Calculated properties

| Formula | Symmetry | Method | Result |
|---|---|---|---|
| C26H28N6 | P-1 | r2SCAN+rVV10 shifted to the HSE06 gap | long-wavelength refractive index 1.71; electronic dielectric constant 2.93; index of refraction n for 589 nm light 1.75; long-wavelength refractive-index anisotropy 0.199; birefringence at 589 nm 0.220; V_d 29 |
| LuTeO3F | P21/m | r2SCAN shifted to the HSE06 gap | long-wavelength refractive index 1.80; electronic dielectric constant 3.25; index of refraction n for 589 nm light 1.84; long-wavelength refractive-index anisotropy 0.177; birefringence at 589 nm 0.194; V_d 34 |
| NiTlCl3 | P63/mmc | r2SCAN+U shifted to the HSE06 gap | long-wavelength refractive index 1.97; electronic dielectric constant 3.88; index of refraction n for 589 nm light 2.02; long-wavelength refractive-index anisotropy 0.005; birefringence at 589 nm 0.007; V_d 27 |
| TaCu3Te4 | P-43m | r2SCAN+rVV10 shifted to the HSE06 gap | long-wavelength refractive index 3.05; electronic dielectric constant 9.29; index of refraction n for 589 nm light 3.67; optical absorption edge at 1 μm⁻¹ (direct transitions only) 2.28 eV; calculated E_onset − E_g 0.55 eV; optical absorption edge at 10 μm⁻¹ (direct transitions only) 2.52 eV |
| CaBaS2 | P63/mmc | r2SCAN+rVV10 shifted to the HSE06 gap | long-wavelength refractive index 2.15; electronic dielectric constant 4.64; index of refraction n for 589 nm light 2.25; long-wavelength refractive-index anisotropy 0.046; birefringence at 589 nm 0.068; V_d 17 |
| FeS2O8 | P1 | r2SCAN+U shifted to the HSE06 gap | long-wavelength refractive index 3.30; electronic dielectric constant 10.9; index of refraction n for 589 nm light 1.77; long-wavelength refractive-index anisotropy 0.637; birefringence at 589 nm 0.356; optical absorption edge at 1 μm⁻¹ (direct transitions only) 0.47 eV |
| CsKTcI6 | P312 | r2SCAN+rVV10 shifted to the HSE06 gap | long-wavelength refractive index 2.05; electronic dielectric constant 4.19; index of refraction n for 589 nm light 2.39; long-wavelength refractive-index anisotropy 0.037; birefringence at 589 nm 0.188; optical absorption edge at 1 μm⁻¹ (direct transitions only) 2.26 eV |
| fluoride garnet In2Li3Na3F12 | - | r2SCAN shifted to the HSE06 gap | long-wavelength refractive index 1.39; electronic dielectric constant 1.95; index of refraction n for 589 nm light 1.40; V_d 88; optical absorption edge at 1 μm⁻¹ (direct transitions only) 8.00 eV; calculated E_onset − E_g 0.35 eV |
| NaCaBiF6 | P3 | r2SCAN shifted to the HSE06 gap | long-wavelength refractive index 1.64; electronic dielectric constant 2.69; index of refraction n for 589 nm light 1.66; long-wavelength refractive-index anisotropy 0.008; birefringence at 589 nm 0.008; V_d 51 |
| WO2F2 | Pmc21 | r2SCAN+rVV10 shifted to the HSE06 gap | long-wavelength refractive index 1.70; electronic dielectric constant 2.88; index of refraction n for 589 nm light 1.73; long-wavelength refractive-index anisotropy 0.176; birefringence at 589 nm 0.199; V_d 27 |
| KAuO2 | Pmmm | r2SCAN shifted to the HSE06 gap | long-wavelength refractive index 2.05; electronic dielectric constant 4.22; index of refraction n for 589 nm light 2.12; long-wavelength refractive-index anisotropy 0.528; birefringence at 589 nm 0.593; V_d 22 |
| NaLiCuF4 | Imma | r2SCAN shifted to the HSE06 gap | long-wavelength refractive index 1.42; electronic dielectric constant 2.02; index of refraction n for 589 nm light 1.43; long-wavelength refractive-index anisotropy 0.044; birefringence at 589 nm 0.047; V_d 69 |